DFT results

We ran HSE06 on GaSiO3 (space group P1) and found that its calculated energy band gap is 4.59 eV.
We ran HSE06 on InAgSeS (space group I212121) and found that its calculated energy band gap is 1.25 eV.
When ZnCd2Se2S (space group Cm) is calculated with HSE06, the calculated energy band gap is 1.87 eV.
We ran r2SCAN+rVV10 on ZnMg2Se2S (space group Cmc21) and found that its calculated energy band gap is 3.12 eV.
When HgAg2SiSe2S2 (space group C2) is calculated with r2SCANh, the calculated energy band gap is 1.56 eV.
We ran DD-RSH-CAM with spin-orbit coupling on LuLaO3 (space group Pnma) and found that its calculated energy band gap is 7.56 eV. Measurements on it find an optical gap of 5.6 eV (perovskite).
We ran HSE06 on ordered GeSe0.875S0.125 (space group P-1) and found that its calculated energy band gap is 1.41 eV.
When BaCdSe2 (space group Pnma) is calculated with HSEsol, the calculated energy band gap is 2.07 eV.
We ran QSGW on ordered InTe0.5Se0.5 (space group P-6m2) and found that its calculated energy band gap is 1.28 eV.
We ran HSE06 on BeZn3S4 (space group I-42m) and found that its calculated energy band gap is 4.06 eV.
We ran r2SCAN on ScHf4N5 (space group I4/m) and found that its calculated energy band gap is 0.00 eV.
When Ra4ZrO6 (space group R-3c) is calculated with an optimally tuned hybrid with r2SCAN's spin-orbit coupling, the calculated energy band gap is 4.43 eV.